DFT results

We ran DFT (r2SCAN) on the (10-10) surface of hexagonal Laves phase Mn2Co3Ge (P63/mmc) and found that its E$_{surf}$ is 1.97 J m⁻².